Calculated properties

| compound | space group | system | functional | result |
|---|---|---|---|---|
| PbZnO2 | P4mm | - | r²SCAN+rVV10 | E_form -1.27 eV atom⁻¹ |
| WMo2TiSe8 | P3m1 | uniaxial strain ε = +2.4% along [11-20] | r²SCAN+D3(BJ) | volume 21.1 A^3/atom |
| InGa3N2As2 | Cmm2 | - | r2SCAN | DOS within ~0.2 eV of E_F 0.119 states/eV per atom |
| Pb4Sn3S6Se | Cm | uniaxial strain ε = +2% along [010] | AM05 | calculated band gap 0.23 eV |
| MgCdHg2Se4 | I-42m | - | PBEsol | calculated band gap 0.18 eV |
| U2SbN2 | P-3m1 | - | r2SCAN | E_form -1.39 eV atom⁻¹ |
| Zr6Ge2N | P-31m | (11-20) in-plane biaxial strain of +2%, no out-of-plane cell relaxation | MS-B86bl | DOS within ~0.2 eV of E_F 0.857 states/eV per atom |
| RbIn2TiCl6 | R3 | biaxially strained by +0.75% in the (0001) plane | HSE06 | net magnetization 0.10 Bohr magnetons per atom |